DFT results

r2SCAN meta-GGA gives a Janus monolayer of SnS-type SiGeS2 with the SiS half above and the GeS half below (relaxed from a polar start) (remark: not checked against measurements; the polarization's branch is taken from another method; another form is lower than the polar one) an in-plane 2D polarization of 607 pC/m and an effective charge of a metal atom over its polar displacement of 3.8 e.

HSE06 on r2SCAN+rVV10 geometries predicts that single-layer SnS-type Ge2STe with upper Ge/S and lower Ge/Te atoms (relaxed from a polar start) (remark: not checked against measurements; another form is lower than the polar one) has an in-plane 2D polarization of 456 pC/m, an electrostatic potential step (vacuum above minus below) of -0.015 V and an effective charge of a metal atom over its polar displacement of 4.7 e.

DFT-LDA gives a SnS-type SnGeSeTe monolayer with Ge and Se on top and Sn and Te on the bottom (relaxed from a polar start) (remark: not checked against measurements; the polarization's branch is taken from another method; another form is lower than the polar one) an in-plane 2D polarization of 309 pC/m and an effective charge of a metal atom over its polar displacement of 5.2 e.